Computed values

GeNi$_{3}$PdPtSi$_{3}$ in Pm; LAK (remark: doubtful: it includes the strain energy of another functional's geometry); mixing energy relative to Pd$_{2}$Ni$_{3}$GeSi$_{3}$ and Pt$_{2}$Ni$_{3}$GeSi$_{3}$ in the Amm2 structure: -6.487 meV/atom